1. Ir3ScB2 (space group P6/mmm), substitutional Mg impurity at the Sc site, 16.7% Mg: HSE03 (remark: doubtful: the cell's symmetry or starting geometry may have kept it from a lower structure) density of states within about 0.4 eV of the Fermi level 0.174 states/eV per atom
2. Rh4ScSn7 (space group Immm), close pair: HSE density of states within about 0.4 eV of the Fermi level 0.319 states/eV per atom
3. Nb2Ta2CN3 (space group Cm), substitutional Bi impurity at the Nb site (next to 2 C and 4 N), 12.5% Bi: GGA-PBEsol lattice constant a 12.22 Å, lattice constant b 3.013 Å, lattice constant c 5.217 Å, mean distance from the doped site to its 6 nearest neighbours 2.391 Å, change in volume per atom 2.941 %
4. enargite-type copper thiophosphate: TASK computed widest gap near the Fermi level 1.697 eV, computed gap between filled and empty levels 1.697 eV